Calculated properties

Task: estimate the B3LYP-D4/C-PCM with 12 explicit outer waters result for the [Ti(OH)(H2O)5]3+ cation in aqueous media (S = 0 state in an octahedral environment).
Answer: ⟨r(Ti–OOH)⟩ 1.729 Å, average titanium–water bond length 2.034 Å, average number of hydrogen bonds donated to outer-sphere water molecules 10.5 and average number of HBs accepted from the outer solvating waters 0.5